According to r2SCAN+rVV10, a C atom (in a molecule with no bond to the surface; bonded to 3 H and Si; one of 3 alike) of intact adsorbed trimethyl(pyrrolidino)silane on Ru(0001) with 1 ML of H in fcc sites (coverage 0.99 per nm²) has a d_C-H of 1.09 Å, a d_C-Si of 1.86 Å and a vertical offset Δz from the highest non-H atom of the pre-adsorption surface of 4.1 Å.

According to r2SCAN, a Sn-for-Zr substitution in orthorhombic ZrSi₂ (space group Cmcm) has a Sn Bader charge of 0.43 e, a Sn magnetic moment of 0 μB, a V_rel of 11.8 Å^3 and a shortest tin-silicon distance of 2.73 Å.